uncovered (110) face of molybdenum, surface Mo atom (bonded to 10 Mo, and to 2 C of the adsorbate; 0.1 Å above the adsorbate-free surface's top heavy atom; one of 2 alike) beside intact adsorbed C2H2, areal coverage of 0.89 per square nanometer | r2SCAN+rVV10 | smallest bond length d(Mo–Mo): 2.70 Å | maximum bond distance r_max(Mo–Mo): 3.18 Å | surface–adsorbate Mo–C bond length: 2.30 Å